Simulation summary

PdPt3Ga (space group Cmcm) by r2SCAN -> ρλ figure of merit along the worst transport axis 19.1 ×10⁻¹⁶ Ω m²
PtRu5Sc6 (space group Cmmm, #65) by r2SCAN -> ρλ figure of merit along the worst transport axis 9.69 ×10⁻¹⁶ Ω m²
Rh2CuZn6 (space group C2/m) by r2SCAN -> ρλ figure of merit along the worst transport axis 14.2 ×10⁻¹⁶ Ω m²
NiRh4Ir4 (space group I4/mmm) by r2SCAN -> ρλ figure of merit along the worst transport axis 7.53 ×10⁻¹⁶ Ω m²
Pt4MgLa2Si3 (space group P-4m2, #115) by r2SCAN -> ρλ figure of merit along the worst transport axis 51.3 ×10⁻¹⁶ Ω m²
Er3Al2 (space group P42/mnm) by r2SCAN -> ρλ figure of merit along the worst transport axis 58.1 ×10⁻¹⁶ Ω m²
In2Pd3CoSe6 (space group P-3m1, #164) by r2SCAN -> ρλ figure of merit along the worst transport axis 39.2 ×10⁻¹⁶ Ω m²
Zr3FeZn2 (space group Cmmm) by r2SCAN -> ρλ figure of merit along the worst transport axis 32.4 ×10⁻¹⁶ Ω m², transport spin polarization 38 %
Cu6Ni6La (space group Immm, #71) by r2SCAN -> ρλ figure of merit along the worst transport axis 21.8 ×10⁻¹⁶ Ω m²
Cu4Y3P4O2 (space group I4/mmm, #139) by r2SCAN -> ρλ figure of merit along the worst transport axis 353 ×10⁻¹⁶ Ω m²
InNb4GeC2 (space group P-6m2, #187) by r2SCAN -> ρλ figure of merit along the worst transport axis 34.1 ×10⁻¹⁶ Ω m²
Au3Pd6Sb (space group P21/m, #11) by r2SCAN -> ρλ figure of merit along the worst transport axis 21.3 ×10⁻¹⁶ Ω m²
RuTi4Zr (space group C2/m, #12) by r2SCAN -> ρλ figure of merit along the worst transport axis 23.6 ×10⁻¹⁶ Ω m²
CrYB4 (space group Pbam, #55) by r2SCAN -> ρλ figure of merit along the worst transport axis 291 ×10⁻¹⁶ Ω m²
Ni6Nb3Ta4 (space group R-3m, #166) by r2SCAN -> ρλ figure of merit along the worst transport axis 15.0 ×10⁻¹⁶ Ω m²
NbCrS4 (space group P2/m, #10) by r2SCAN+rVV10 -> ρλ figure of merit along the worst transport axis 568 ×10⁻¹⁶ Ω m²
KCl2F8 (space group I422, #97) by r2SCAN -> ρλ figure of merit along the worst transport axis 338 ×10⁻¹⁶ Ω m², transport spin polarization -100 %
PtNi (space group P2/m, #10) by r2SCAN -> ρλ figure of merit along the worst transport axis 14.7 ×10⁻¹⁶ Ω m², transport spin polarization 45 %
Ni5TbGe3 (space group Pnma, #62) by r2SCAN -> ρλ figure of merit along the worst transport axis 38.7 ×10⁻¹⁶ Ω m²
Y8CP3Te4 (space group R-3m) by r2SCAN+rVV10 -> ρλ figure of merit along the worst transport axis 53.2 ×10⁻¹⁶ Ω m²
Nb6WMo5 (space group Immm) by r2SCAN -> ρλ figure of merit along the worst transport axis 8.09 ×10⁻¹⁶ Ω m²
PtDyAs (space group P63/mmc, #194) by r2SCAN -> ρλ figure of merit along the worst transport axis 45.7 ×10⁻¹⁶ Ω m²
YFeCoP2 (space group I-4m2) by r2SCAN -> ρλ figure of merit along the worst transport axis 36.2 ×10⁻¹⁶ Ω m²
Y6Si2BiSe3 (space group C2/m) by r2SCAN+rVV10 -> ρλ figure of merit along the worst transport axis 48.8 ×10⁻¹⁶ Ω m²
Bi2AlY5 (space group Pbam, #55) by r2SCAN+rVV10 -> ρλ figure of merit along the worst transport axis 83.5 ×10⁻¹⁶ Ω m², transport spin polarization -15 %
Mn2WTi3 (space group P4/mmm, #123) by r2SCAN -> ρλ figure of merit along the worst transport axis 43.5 ×10⁻¹⁶ Ω m²
MgPd2Sb (space group P4/mmm) by r2SCAN -> ρλ figure of merit along the worst transport axis 12.1 ×10⁻¹⁶ Ω m²
Ru2HfSc (space group P4/mmm, #123) by r2SCAN -> ρλ figure of merit along the worst transport axis 10.8 ×10⁻¹⁶ Ω m²
Y8BSe3S4 (space group R-3m, #166) by r2SCAN -> ρλ figure of merit along the worst transport axis 32.7 ×10⁻¹⁶ Ω m²
MnTl2Sb2Se6 (space group C2/m, #12) by r2SCAN+rVV10 -> ρλ figure of merit along the worst transport axis 50.6 ×10⁻¹⁶ Ω m², transport spin polarization 65 %
InRhSc2 (space group P4/mmm, #123) by r2SCAN -> ρλ figure of merit along the worst transport axis 16.2 ×10⁻¹⁶ Ω m²
PdMn4Ta5 (space group P4/mmm, #123) by r2SCAN -> ρλ figure of merit along the worst transport axis 55.9 ×10⁻¹⁶ Ω m²